Simulation summary

cubic hafnium nitride (space group Fm$\bar{3}$m), Ru diffusing interstitially; RPBE on r2SCAN geometries (remark: not checked against measurements; sensitive to the numerical settings); activation energy for migration in three dimensions 0.34 eV; solution energy at the highest saddle point, relative to bulk Ru 9.03 eV; activation energy for migration as a true interstitial, with no stop on a host atom's site 0.17 eV
diffusion of the Cu self-interstitial along the metastable form of the Σ5 (310)[001] symmetric tilt grain boundary in θ-CuAl2; DFT-PBEsol (remark: not checked against measurements; metastable, as the host can rebuild around the defect; a path might leave an antisite behind); migration barrier E$_m$, [1$\bar{3}$0] direction 1.17 eV; lowest-direction migration energy relative to bulk -0.53 eV; migration barrier in the easiest direction minus the bulk's, plus the segregation energy -1.73 eV
tetragonal AlTiN$_2$ (space group I4$_1$/amd), Pt diffusing interstitially, an ordered alloy; optB86b-vdW on r2SCAN geometries (remark: not checked against measurements); activation energy for migration in the [100] direction 2.03 eV; activation energy for migration in three dimensions 2.32 eV; solution energy at the highest saddle point, relative to bulk Pt 11.29 eV
wurtzite gallium nitride, Cl diffusing interstitially, path: the lowest for long-range travel within one plane, charge -1; DFT-PBEsol (remark: not checked against measurements); barrier height for migration 1.15 eV
Ag (space group Fm-3m), Ag migration by the vacancy mechanism, path: a nearest-neighbour hop; DFT-r2SCAN; barrier height for migration 0.62 eV
cubic LuAl$_2$ (space group Fd$\bar{3}$m), Al-site vacancy (VAl); RPBE (remark: the same calculation in r2SCAN missed its lab check on diffusion in compounds); barrier height for migration 0.70 eV; sum of defect formation energy and migration barrier, stoichiometric crystal at 300 °C 2.16 eV
monoclinic hafnium oxide (space group P2$_1$/c), migration of the S$_{O}$–V$_{O}$ pair, path: the lowest for long-range travel within one plane, charge +2; DFT-HSE06 (remark: not checked against measurements); barrier height for migration 2.50 eV
cubic indium phosphide (space group F$\bar{4}$3m), Ge diffusing interstitially, path: the lowest for long-range travel, charge +2; DFT-HSE06; barrier height for migration 1.38 eV
VN (space group P-6m2), V migration by the vacancy mechanism, self-diffusion; RPBE on r2SCAN geometries (remark: not checked against measurements; activation energies built on it missed their lab check); activation energy for migration in three dimensions 2.52 eV
orthorhombic scandium monosilicide (space group Cmcm), Si self-interstitial (Si$_{i}$); DFT-r2SCAN (remark: this method missed its lab check on diffusion in compounds); migration barrier along the a axis 1.49 eV; total activation enthalpy of diffusion along [100], ΔH$_f$ + ΔH$_m$, at stoichiometry and 300 °C 4.82 eV; c-axis migration barrier 1.30 eV; Q∥c (formation plus migration), stoichiometric crystal at 300 °C 4.64 eV
wurtzite aluminum nitride (space group P6$_3$mc), S diffusing interstitially, path: the lowest for long-range travel within one plane, charge -2; DFT-HSE06 (remark: depends on the cell's size; not checked against measurements); barrier height for migration 1.19 eV
zinc-blende SiGe (space group F$\bar{4}$3m), Ar diffusing interstitially, an ordered alloy, path: the lowest for long-range travel, charge 0; DFT-r2SCAN (remark: not checked against measurements); barrier height for migration 1.37 eV; migration volume (positive if pressure raises the barrier) 1.7 Å3; rate of change of the diffusion barrier with equibiaxial tensile strain in the (001) plane -12 meV/%; (∂E$_m$/∂ε)_min over orientations, uniaxial stress along [110], tension positive -80 meV/%; highest change in migration barrier per unit tensile strain over all orientations, uniaxial stress along [110] 69 meV/%
monoclinic HZO (space group Pc), H diffusing interstitially, an ordered alloy, path: the lowest for long-range travel within one plane, charge +1; DFT-HSE06 (remark: not checked against measurements); barrier height for migration 0.86 eV
tetragonal pentatungsten trisilicide (space group I4/mcm), W self-interstitial (W$_{i}$); DFT-PBEsol (remark: the same calculation in r2SCAN missed its lab check on diffusion in compounds; its lowest form is W on Si's site plus Si interstitial; a lower path may exist); migration barrier perpendicular to the c axis 1.93 eV; Q⊥c (formation plus migration), stoichiometric crystal at 300 °C 7.05 eV; basal-plane migration barrier relative to the lowest metastable state on the path 1.76 eV; saddle-point energy relative to the unreconstructed defect, in the basal plane 1.14 eV; c-axis migration barrier 2.33 eV; Q∥c (formation plus migration), stoichiometric crystal at 300 °C 7.45 eV
tetragonal Nb$_4$N$_3$ (space group I4/mmm), vacancy-assisted Co migration, on Nb's site, paired with a vacancy of Nb; optB86b-vdW on r2SCAN geometries (remark: not checked against measurements; a lower path may be missing; activation energies built on it missed their lab check); E$_m$ in the (001) plane 2.90 eV; upper bound on the 3D migration barrier 3.19 eV; highest transition-state energy among the impurity hops, referenced to the ground-state impurity–vacancy complex 0.86 eV
α-quartz silica (space group P3$_2$21), Zn diffusing interstitially, path: the lowest for long-range travel along one line, charge +2; DFT-r2SCAN (remark: not checked against measurements); barrier height for migration 0.07 eV; migration volume (positive if pressure raises the barrier) -2.1 Å3; rate of change of the diffusion barrier with equibiaxial tensile strain in the (001) plane -1 meV/%; (∂E$_m$/∂ε)_min over orientations, uniaxial stress along [100], tension positive -15 meV/%; highest change in migration barrier per unit tensile strain over all orientations, uniaxial stress along [100] 30 meV/%
diffusion of the interstitial C along the Σ5 (310)[001] symmetric tilt grain boundary in CsCl-type RhAl; RPBE (remark: not checked against measurements); migration barrier E$_m$, [001] direction 0.58 eV; migration barrier E$_m$, [1$\bar{3}$0] direction 1.82 eV; lowest-direction migration energy relative to bulk 0.11 eV; migration barrier in the easiest direction minus the bulk's, plus the segregation energy -2.41 eV
orthorhombic nickel monosilicide (space group Pnma), vacancy-assisted Cu migration, on Ni's site, paired with a vacancy of Ni, axes b < a < c; DFT-r2SCAN (remark: not checked against measurements; activation energies built on it missed their lab check); activation energy for migration in the [010] direction 2.42 eV; upper bound on the 3D migration barrier 2.64 eV; highest transition-state energy among the impurity hops, referenced to the ground-state impurity–vacancy complex 2.42 eV
cubic LuAl$_3$ (space group Pm$\bar{3}$m), Al self-interstitial (Al$_{i}$); RPBE (remark: the same calculation in r2SCAN missed its lab check on diffusion in compounds); barrier height for migration 0.11 eV; sum of defect formation energy and migration barrier, stoichiometric crystal at 300 °C 1.74 eV
hexagonal tantalum disilicide (space group P6$_2$22), vacancy-assisted Mo migration, on Ta's site, paired with a vacancy of Ta; PBEsol on r2SCAN geometries (remark: not checked against measurements; an upper bound; a lower path may be missing; activation energies built on it missed their lab check); activation energy for migration in the [001] direction 5.74 eV; upper bound on the 3D migration barrier 5.82 eV; highest transition-state energy among the impurity hops, referenced to the ground-state impurity–vacancy complex 5.66 eV
cubic tantalum carbide (space group Fm$\bar{3}$m), Mn diffusing interstitially; PBEsol on r2SCAN geometries (remark: not checked against measurements); activation energy for migration in three dimensions 1.63 eV; solution energy at the highest saddle point, relative to bulk Mn 7.56 eV
hexagonal pentatitanium trisilicide (space group P6$_3$/mcm), Sn diffusing interstitially; RPBE on r2SCAN geometries (remark: not checked against measurements; a structure wasn't relaxed in its final electronic state); activation energy for migration in the [001] direction 2.84 eV; upper bound on the 3D migration barrier 5.42 eV; solution energy at the highest saddle point, relative to bulk Sn 3.90 eV; energy cost of the true interstitial over the most stable form, where it replaces a host atom on its site 1.17 eV; activation energy for migration as a true interstitial, with no stop on a host atom's site 1.66 eV
fcc nickel, B diffusing interstitially, path: the lowest for long-range travel; RPBE; barrier height for migration 1.41 eV
orthorhombic molybdenum mononitride (space group Pnma), Ni diffusing interstitially, axes b < c < a; RPBE on r2SCAN geometries (remark: not checked against measurements; the perfect host can distort, which makes this less sure); activation energy for migration in the [010] direction 2.20 eV; activation energy for migration in three dimensions 2.54 eV; solution energy at the highest saddle point, relative to bulk Ni 6.67 eV
tetragonal molybdenum disilicide (space group I4/mmm), vacancy-assisted W migration, on Mo's site, paired with a vacancy of Mo; PBEsol on r2SCAN geometries (remark: not checked against measurements; a structure wasn't relaxed in its final electronic state; activation energies built on it missed their lab check); E$_m$ in the (001) plane 6.64 eV; upper bound on the 3D migration barrier 9.09 eV; highest transition-state energy among the impurity hops, referenced to the ground-state impurity–vacancy complex 6.64 eV
V2N (space group P-31m), Co migration by the interstitial mechanism; DFT-r2SCAN (remark: not checked against measurements); E$_m$ in the (001) plane 1.77 eV; activation energy for migration in three dimensions 2.10 eV; solution energy at the highest saddle point, relative to bulk Co 5.32 eV
atomic Al(ads) on the Al-terminated (111) plane of CsCl-type OsAl, ideal cut, lowest-energy termination; RPBE (remark: the same calculation in r2SCAN missed its lab check on pure metals' adatoms; this ideal face wouldn't be stable in equilibrium; uses lower magnetic states in which it wasn't relaxed); barrier height for migration 0.85 eV
trigonal ditungsten carbide (space group P$\bar{3}$1m), Co diffusing interstitially; RPBE on r2SCAN geometries (remark: not checked against measurements); activation energy for migration in three dimensions 1.96 eV; solution energy at the highest saddle point, relative to bulk Co 4.57 eV
the Ti adatom on Si/Ti-terminated FeB-type TiSi(110), ideal cut; DFT-PBEsol (remark: the same calculation in r2SCAN missed its lab check on pure metals' adatoms; a lower path may exist; uses lower magnetic states in which it wasn't relaxed; another, rearranged cut of this plane is lower; this ideal face wouldn't be stable in equilibrium); migration energy perpendicular to [001] 2.53 eV; E$_a$ of diffusion ⊥ [001], formation energy included, stoichiometric crystal at 300 °C 3.44 eV
Mo adatom on Si-terminated A15 Mo3Si(210), ideal cut, lowest-energy termination; RPBE (remark: the same calculation in r2SCAN missed its lab check on pure metals' adatoms; this ideal face wouldn't be stable in equilibrium); hopping barrier along [001] 1.48 eV; effective diffusion barrier along [001], formation energy plus migration barrier, stoichiometric crystal at 300 °C 1.92 eV; migration energy perpendicular to [001] 2.73 eV; E$_a$ of diffusion ⊥ [001], formation energy included, stoichiometric crystal at 300 °C 3.17 eV
diffusion of the Al vacancy along the coincidence interface of Al-terminated θ-CuAl2(001) with O-terminated α-quartz SiO2(0001), matched at 3:5 surface cells, rotated by 15°, SiO2 strained by 3.5% and -0.4%; DFT-PBEsol (remark: the same calculation in r2SCAN missed its lab check; an idealized interface; may depend on the cell's width); migration barrier E$_m$, [010] direction 1.13 eV; migration barrier E$_m$, [$\bar{1}$00] direction 1.13 eV; lowest-direction migration energy relative to bulk 0.61 eV; migration barrier in the easiest direction minus the bulk's, plus the segregation energy -0.70 eV
cubic purple plague (space group Fm$\bar{3}$m), Au-site vacancy (VAu); DFT-PBEsol (remark: the same calculation in r2SCAN missed its lab check on diffusion in compounds); barrier height for migration 1.84 eV; sum of defect formation energy and migration barrier, stoichiometric crystal at 300 °C 3.79 eV